First-principles data

At the r2SCAN meta-GGA level, Ge diffusion by exchange with a vacancy in Mo3Al (space group Pm-3n, cubic) (starting from Ge on Mo's site and a vacancy of Mo, whose lowest pair has Ge moved to Al's site, rich limits set by the pure elements or spontaneous vacancies, ignoring other compounds) (remark: this method missed its lab check; an upper bound; diffusion in real samples may be far faster) shows an activation energy for diffusion including vacancy formation in the molybdenum-rich limit of 5.03 eV and an activation energy for diffusion including vacancy formation in the aluminum-rich limit of 4.69 eV. At the PBEsol on r2SCAN geometries level, Co diffusion by exchange with a vacancy in NbAl3 (space group I4/mmm, tetragonal) (on Al's site, paired with a vacancy of Al, rich limits set by the pure elements or spontaneous vacancies, ignoring other compounds) (remark: the same calculation in r2SCAN missed its lab check; diffusion in real samples may be far faster) shows an activation energy for diffusion including vacancy formation in the niobium-rich limit of 3.16 eV and an activation energy for diffusion including vacancy formation in the aluminum-rich limit of 3.73 eV. At the PBEsol on r2SCAN geometries level, W migration by the vacancy mechanism in Ag (space group Fm-3m) (on Ag's site, paired with a vacancy of Ag) (remark: the same calculation in r2SCAN missed its lab check on differences between solutes) shows a diffusion activation energy at the equilibrium vacancy concentration of 2.40 eV and an activation energy of diffusion at a fixed vacancy concentration of 1.41 eV. According to optB86b-vdW on r2SCAN geometries, Ni diffusion by exchange with a vacancy in Al (space group Fm-3m, cubic) (on Al's site, paired with a vacancy of Al) (remark: the same calculation in r2SCAN missed its lab check on differences between solutes) has a diffusion activation energy at the equilibrium vacancy concentration of 1.38 eV and an activation energy of diffusion at a fixed vacancy concentration of 0.86 eV. At the PBEsol on r2SCAN geometries level, Mo migration by the vacancy mechanism in IrSi (space group Pnma) (on Ir's site, paired with a vacancy of Ir, axes b < a < c, rich limits set by the pure elements or spontaneous vacancies, ignoring other compounds) (remark: the same calculation in r2SCAN missed its lab check; an upper bound; diffusion in real samples may be far faster) shows an activation energy for diffusion including vacancy formation in the iridium-rich limit of 4.63 eV and an activation energy for diffusion including vacancy formation in the silicon-rich limit of 3.17 eV. At the r2SCAN meta-GGA level, Ge diffusion by exchange with a vacancy in RuAl (space group Pm-3m, cubic) (starting from Ge on Ru's site and a vacancy of Ru, whose lowest pair has Ge moved to Al's site, rich limits set by the pure elements or spontaneous vacancies, ignoring other compounds) (remark: this method missed its lab check; an upper bound; diffusion in real samples may be far faster) shows an activation energy for diffusion including vacancy formation in the ruthenium-rich limit of 3.44 eV and an activation energy for diffusion including vacancy formation in the aluminum-rich limit of 2.02 eV. At the r2SCAN meta-GGA level, Zr diffusion by exchange with a vacancy in NbSi2 (space group P6222, hexagonal) (on Nb's site, paired with a vacancy of Nb, rich limits set by the pure elements or spontaneous vacancies, ignoring other compounds) (remark: this method missed its lab check; an upper bound; diffusion in real samples may be far faster) shows an activation energy for diffusion including vacancy formation in the niobium-rich limit of 8.71 eV and an activation energy for diffusion including vacancy formation in the silicon-rich limit of 7.10 eV. According to r2SCAN meta-GGA, Ge diffusion by exchange with a vacancy in Ta2C (space group P-3m1, trigonal) (on Ta's site, paired with a vacancy of Ta, rich limits set by the pure elements or spontaneous vacancies, ignoring other compounds) (remark: this method missed its lab check; diffusion in real samples may be far faster) has an activation energy for diffusion including vacancy formation in the tantalum-rich limit of 8.31 eV and an activation energy for diffusion including vacancy formation in the carbon-rich limit of 7.21 eV.